{"formula": "zinc-blende aluminium arsenide", "case": "C incorporated on the As sublattice, q = -1, point group Td", "xc": "PBEsol at r²SCAN's lattice", "mean distance from C to 4 Al neighbours (for the defect's C, 64-site cell, one k-point) [Å]": 2.022}
{"formula": "[Y(HSO4)(H2O)8]²⁺ in aqueous solution", "case": "tricapped trigonal prismatic, singlet, ligand bound by 1 sulfuryl O, protonated at sulfuryl O; ligand, in any protonation state: sulfate", "xc": "B3LYP-D4/C-PCM with no outer waters", "O-H bond length of the most positive H [Å]": 0.972, "zero-point energy [kJ/mol]": 590.6, "coordination number of Y": 9}
{"formula": "a-InGaZnO4 (cooling rate 3 K/ps)", "case": "O atom (neighbours Zn at 1.92 Å (which has 4 O), In at 2.05 Å (5 O), In at 2.13 Å (6 O); 3.24 Å from the defect) at an O vacancy holding one H (charge 0; as H on metal; the missing O was bonded to 1 In, 1 Ga and 2 Zn; nearest metals Ga at 2.0 Å, In at 2.1 Å, Zn at 2.1 Å, Ga at 2.9 Å and Zn at 3.3 Å)", "xc": "LAK on r²SCAN geometries", "remark": "not checked against measurements; a learned potential made the glass; this form is never the stable one in HSE06", "isotropic ¹⁷O hyperfine coupling [MHz]": -39.2, "principal ¹⁷O hyperfine value (smallest in size) [MHz]": -24.1, "principal ¹⁷O hyperfine value (middle in size) [MHz]": -24.6, "principal ¹⁷O hyperfine value (largest in size) [MHz]": -68.9}
{"formula": "α-cristobalite SiO2(101) with 4.9 single silanols per nm²", "case": "band of the symmetric Mo-Cl stretch of Cl bonded to Mo (one mode per cell) at the reacting site before the step O-MoCl4* + AlMe3 → O-MoMeCl3* + AlMe2Cl (earlier: MoCl5 binds at O-H and loses Cl as HCl), 1.6 nm² cell", "xc": "rev-vdW-DF2", "mean length of the stretching bonds [Å]": 2.262}
{"formula": "O vacancy near the o-HfO2(100)/a-SiO2 interface", "case": "1.9 Å into the amorphous SiO2 from interface 1, total charge 0, reaction: Si-Si + H2 → Si-H + H-Si", "xc": "HISS", "remark": "one path at one site in one model; may include a change elsewhere in the stack; not checked against measurements", "energy of the initial state relative to the neutral site alone and H2 in the gas [eV]": 0.18, "energy of the transition state relative to the neutral site alone and H2 in the gas [eV]": 2.73}
{"formula": "N_O close to the SiO2–Si3N4 interface", "case": "0.3 Å from interface 2 in a-Si3N4, coordinated by 2 Si", "xc": "TASK", "remark": "one site in one model; shallow levels aren't counted", "stable charge with the Fermi level at the VBM of amorphous Si3N4 [e]": 0.00, "stable charge with the Fermi level at the CBM of amorphous Si3N4 [e]": -1}
{"formula": "fluorinated wurtzite ZnO(10-10) slab with 11.9 F per nm² of surface", "case": "etch step HBr(g) → Br (on 2 Zn) + H (on 1 O), with the surface's O-Zn formed, and F-Zn and O-Zn parted (HBr splitting its H-Br bond, starting over Zn and O), supercell cross-section 1.34 nm²", "xc": "r²SCAN+rVV10", "remark": "the surface is metastable, as it has a lower form", "zero-point correction to the adsorption energy before reaction [eV]": 0.04, "zero-point correction to the reaction energy (from the separated reactants to the product) [eV]": 0.15}
{"formula": "unpassivated silicon (100) in the p(2×2) tilted-dimer structure", "case": "C atom (bonded to N and 3 C) of intact adsorbed Ta(NtBu)(NEt2)3, θ = 0.42 nm⁻²", "xc": "r²SCAN+rVV10", "remark": "at best metastable, as a reacted form is lower", "bond length C-N [Å]": 1.45, "shortest bond length C-C [Å]": 1.53, "longest bond length C-C [Å]": 1.54, "height above the adsorbate-free surface's top heavy atom [Å]": 3.5}
{"formula": "sapphire (aluminum(III) oxide)", "case": "Ca-F pair (Ca_Al–F_O), global-minimum configuration found for each charge state", "xc": "HSE06 hybrid DFT", "remark": "the supercell may bias an open shell's anisotropy; not checked against measurements", "slope of the formation energy with tensile biaxial strain in the (001) plane (charge +1, Fermi level at the valence band top) [meV/%]": -277, "slope of the formation energy with tensile strain under uniaxial stress along [100] (charge +1, Fermi level at the valence band top, minimum over orientations) [meV/%]": -148, "slope of the formation energy with tensile strain under uniaxial stress along [100] (charge +1, Fermi level at the valence band top, maximum over orientations) [meV/%]": -50}
{"formula": "bare (0001)-oriented titanium surface", "case": "ordered monolayer of the amine C12H27N (R-NH2 → RNH2*, R = dodecyl), molecules packed at 4.49 per nm², 1 to a cell", "xc": "rev-vdW-DF2", "remark": "this kind of calculation missed its lab check; r2SCAN+rVV10's magnetism here may be an artefact; without spin, though the layer may be magnetic", "monolayer thickness (from the uncoated surface's top atom to the molecules', not counting H) [Å]": 15.0}
{"formula": "amorphous In-Zn oxide (In:Zn = 1:5)", "case": "Zn atom (bonded to 4 O; 2.49 Å from the defect) at an O vacancy (charge 0; the missing O was bonded to 2 In and 2 Zn; nearest metals In at 1.5 Å, Zn at 2.0 Å, In at 2.5 Å, Zn at 2.5 Å and Zn at 3.3 Å)", "xc": "r2SCAN meta-GGA", "remark": "not checked against measurements; a learned potential made the glass; includes a lasting rearrangement of the glass; with the core hole its sign may differ", "initial-state Zn 1s binding-energy shift (relative to its element's mean in the defect-free film) [eV]": 0.29, "initial-state Zn 1s binding-energy shift (relative to the same atom without the defect) [eV]": 0.27}
{"formula": "amorphous In-Ga-Zn-O (In:Ga:Zn = 3:1:1)", "case": "O atom (of those within 4 Å) whose 1s level changes most at an O vacancy holding one H (charge -1; with two electrons trapped on metals)", "xc": "r²SCAN ΔSCF", "remark": "not checked against measurements; a learned potential made the glass; most sites may ionize in a larger cell; some sites aren't minima in HSE06; some sites include a lasting rearrangement of the glass; most sites are probably less stable than at charge +1", "scatter (1σ) of the core-level O 1s binding-energy shift (over 30 sites) [eV]": 0.50}
{"formula": "Mo(110)/a-Al2O3/Mo(110) stack with 6.2 extra O atoms per nm²", "case": "O atom (bonded to 4 Al at 1.79 to 2.27 Å; 3.5 Å from the defect's centre; 3.5 Å into the amorphous Al2O3 from the electrode's outer plane) at N on O's site (1.0 Å outside the electrode's outer plane) in a stack", "xc": "LAK ΔSCF on r²SCAN geometries", "remark": "atoms' shifts narrowly missed their lab check; one small model of the interface; the stack has a lower, rebuilt form; includes a wider rearrangement of the stack; atoms move off their sites; the shift's zero is unsure by a few tenths of an eV", "core-level O 1s binding-energy shift (relative to the mean line 3 to 5.5 Å from the metal in the amorphous Al2O3 without the defect) [eV]": 0.06}
{"formula": "shorted FeCAP made of (001)-oriented Pca21 Hf0.5Zr0.5O2 and (111)-oriented, tantalum-terminated TaN electrodes", "case": "8 cation planes thick, ordered alloy, rock-salt TaN strained to fit the film, abrupt single-domain model, polarization counted from cubic fluorite, with 1/2 O added and 1/2 H added for each outermost cation at its top interface, polarized away from the top interface", "xc": "PBEsol on r²SCAN+rVV10 geometries", "remark": "not checked against measurements; an electrode reconstructed; an electrode reconstructed in the reference capacitor; includes any change in the interface's reconstruction", "energy change from the stoichiometric interface (relative to O2 and H2 at 0 K, uncorrected) [eV per OH added]": -5.22}
{"formula": "In substituted for one N atom 2.4 Å below the N-terminated ε-TaN(10-11) surface", "xc": "rev-vdW-DF2", "remark": "metastable, as a structure with a displaced host atom lies over 1 eV lower", "height of In above the clean surface's top atoms [Å]": -2.03, "displacement of In from the lattice site [Å]": 0.45, "distance from In to the nearest N [Å]": 2.36, "distance from In to the nearest Ta [Å]": 2.45, "Bader charge of In [e]": -0.36, "largest displacement of a host atom [Å]": 0.74}
{"formula": "the aqueous cleavage of the Ge-Si bond of Ge(SiH3)(OH)2-SiH3 (a cluster model of SiGe) by water", "case": "4 further explicit waters, in pure water, an alternative to the lowest path found, direct path with no adduct", "xc": "ωB97M-V/C-PCM//B3LYP-D4", "remark": "this method missed its lab check; ωB97M-V's barriers for Ge and SiGe are far above those from measured etch rates", "Gibbs energy barrier at 25 °C (largest rise from the reactants or any minimum reached first) [kJ/mol]": 162.9}
{"formula": "aqueous conversion of [Ti(HPO4)2(OH)2(H2O)]²⁻ (distorted octahedral, singlet, ligand bound by 3 phosphoryl O, protonated at phosphoryl O ×2) to [Ti(HPO4)2(OH)2]²⁻ (trigonal bipyramidal, singlet, ligand bound by 3 phosphoryl O, protonated at phosphoryl O ×2)", "case": "balanced by liquid water; ligand, in any protonation state: phosphate", "xc": "LC-ωPBE-D3(BJ)/SMD//B3LYP-D4 with no outer waters", "remark": "not checked against measurements", "standard Gibbs energy change at 25 °C [kJ/mol]": -6.4}
{"formula": "antipolar Pbca-ZrO2 with 12.5% of the host cations replaced by lanthanum and 6.25% by tungsten", "case": "zero pressure, one Zr26La4W2O64 SQS", "xc": "DFT (PBEsol)", "remark": "not checked against measurements", "shortest edge of the pseudocubic cell [Å]": 5.105, "middle edge of the pseudocubic cell [Å]": 5.142, "longest edge of the pseudocubic cell [Å]": 5.303}
{"formula": "aqueous [Hf(C3H6NO3)(OH)3(H2O)]", "case": "distorted octahedral, singlet, ligand bound by 1 alcohol O and 1 carboxyl O, protonated at amine N; ligand, in any protonation state: L-serinate", "xc": "B3LYP-D4/C-PCM with no outer waters", "bond length from Hf to the ligand's alcohol O [Å]": 2.047, "bond length from Hf to the ligand's carboxyl O [Å]": 2.236, "shortest bond length from Hf to hydroxide [Å]": 2.028, "longest bond length from Hf to hydroxide [Å]": 2.038, "bond length from Hf to water [Å]": 2.431}
{"formula": "Ge vacancy defect near the (001) Ge/GeO2 interface", "case": "d = 8.4 Å into Ge from interface 2, 4 bonded Ge neighbours", "xc": "HSE06 hybrid DFT", "remark": "one site in one model", "net spin moment (charge state -1) [μB]": 1, "shortest distance across the vacancy, Ge-Ge (charge state -1) [Å]": 3.25, "largest Hirshfeld spin of one atom, on Ge (charge state -1) [μB]": 0.18}
{"formula": "oxygen out-diffusion at the Si-terminated C49-TiSi2(021) surface", "case": "axes a < c < b, 1.2 O atoms/nm², from its most stable site 2.37 to 4.73 Å deep to that up to 2.37 Å deep", "xc": "BEEF-vdW + harmonic transition-state theory on rescaled rev-vdW-DF2 geometries and vibrations", "remark": "not checked against measurements; the real surface would probably be partly covered by its own adatoms", "log10 of the rate constant in s⁻¹ (200 °C)": 8.6, "log10 of the rate constant in s⁻¹ (300 °C)": 9.4, "log10 of the rate constant in s⁻¹ (400 °C)": 9.9}
{"formula": "Si–Si bond cleavage in the silicon cluster model SiH(SiH3)F-SiH3 by OH⁻ in the presence of N(CH3)4⁺ in aqueous solution", "case": "3 more waters included explicitly, 1 mol dm⁻³ etchant with its components already associated, proceeds associatively", "xc": "ωB97M-V/C-PCM//B3LYP-D4", "remark": "this method missed its lab check", "Gibbs energy barrier at 25 °C (largest rise from the reactants or any minimum reached first) [kJ/mol]": 34.2, "log10 of the Eyring rate per bond in s⁻¹ (25 °C, 1 mol/L of preassociated etchant)": 6.8}
{"formula": "amorphous In-Ga-Zn-O (In:Ga:Zn = 2:1:1)", "case": "In atom (bonded to 5 O; 3.99 Å from the defect) at an O vacancy holding one H (charge -1; as H on metal; the missing O was bonded to 1 Ga and 2 Zn; nearest metals Zn at 1.6 Å, Ga at 1.6 Å, Zn at 2.6 Å, Zn at 2.7 Å and Zn at 3.4 Å)", "xc": "HSE06 on r²SCAN geometries", "remark": "such values missed their lab check, which had only other elements; a learned potential made the glass; it may ionize in a larger cell; metals trap two of the electrons, and in HSE06 such forms are almost never as stable as charge +1", "quadrupole coupling C_Q of ¹¹⁵In [MHz]": -162}
{"formula": "monoclinic ZrO2", "sg": "P21/c", "case": "Te on O's site, charge -1, spin 1/2, on the O site with 3 Zr at a mean 2.09 Å, about C1 symmetry", "xc": "DD-PBE0 on HSE06 geometries", "net spin on all the O atoms [electrons]": 0.27, "net spin on all the Te atoms [electrons]": 0.01, "net spin on all the Zr atoms [electrons]": 0.72}